TiIrO4 [Cmmm], (010) surface, 6.4 Å film
functional: MACE-MPA-0 (machine-learned potential)
specific surface energy: 0.6 J/m^2

PbSiGe2(11-20) [R3m], slab thickness = 8.3 Å
functional: GGA-PBEsol
specific surface energy: 0.7 J/m^2

Al2MnCu [P4/mmm]
functional: LDA
mean density of states in a window of roughly ±0.2 eV centred on EF: 0.417 states/eV per atom
average vF: 4.579 10⁵ m/s
spin polarization near the Fermi level: -6.32 %
largest single-site spin moment (m_max): 2.347 Bohr magnetons

TaTi(100) [Cmmm], slab thickness = 8.1 Å
functional: GGA-PBEsol
specific surface energy: 2.2 J/m^2

In2NP(110) [Pmc21], slab thickness = 10.0 Å
functional: WC
electron affinity (EA): 4.4 eV

BN [P-6m2], 2D form, thickness of 4 layers
functional: HSE
remark: doubtful
ionization potential: 6.6 eV

SnPd2Li, (110) surface slab, film thickness ~9 Å
functional: GGA-PBE
work function Φ: 4.3 eV

TiZrSr2O6(100) [I4/m], slab thickness = 8.4 Å
functional: GGA-PBEsol
ionization potential: 6.1 eV

GaSb(100) [I-4m2], slab thickness = 11.1 Å
functional: GGA-PBE
mean density of states in a window of roughly ±0.2 eV centred on EF: 0.345 states/eV per atom

MoW2GeSi5(010) [Cm], slab thickness = 9.1 Å
functional: r²SCAN
work function Φ: 4.3 eV

Al2W(100) [Cmmm], slab thickness = 5.5 Å
functional: LDA
mean nearest-neighbour distance: 2.656 Å
film thickness t from the outermost nuclear positions: 4.113 Å
min. internuclear distance: 2.535 Å

Ag2GaAlO4 [P-3m1], Zn substituting for Al, 1 in 4
functional: PET-OMat-S (machine-learned potential)
ΔE_sub: 4.9 eV